DFT results

| crystal | system | method | remark | result |
|---|---|---|---|---|
| the aqueous cleavage of the Ti-N bond of Ti(OH)3-NHTi(OH)3 (a cluster model of the oxidised surface of a nitride of Ti) by HCl | 3 further explicit waters, etchant at 1 mol/L, its parts already together, a path on which the metal first binds the new group | ωB97M-V/C-PCM//B3LYP-D4 | this method missed its lab check; includes the metal's uptake of water; the metal may hold too few waters; forms with a further bridge, which can be much lower, were left out | reactant-complex free energy at 25 °C, referenced to the free reactants -81.6 kJ/mol; G(intermediate) − G(separated reactants) at 25 °C (bond intact, new non-aqua ligand on the metal) -84.3 kJ/mol; product-complex free energy at 25 °C, referenced to the free reactants -136.4 kJ/mol |
| reaction Ru(cyclo[C(CH(CH3)2)CHCHC(CH2)CHCH])(tmm)* → Ru(tmm)* + cyclo[C(CH(CH3)2)CHCHC(CH2)CHCH]* on Ru(0001) | tmm: trimethylenemethane | harmonic transition-state theory on rev-vdW-DF2 | this method missed its lab check on barriers; an adsorbate's ring lies on the surface, and has nearly left its metal; close to its periodic image, so may depend on the cell's size; the barrier may be too low, as DFT didn't follow the whole path | log10 of the forward rate coefficient in s⁻¹ at 200 °C 4.3; log10 of the forward rate coefficient in s⁻¹ at 300 °C 5.7; log10 of the forward rate coefficient in s⁻¹ at 400 °C 6.6 |